Task: estimate the LDA result for Nb<sub>3</sub>Mn (space group Cmmm).
Answer: density of states within about 0.2 eV of the Fermi level 1.078 states/eV per atom and mean Fermi velocity 3.759 10⁵ m/s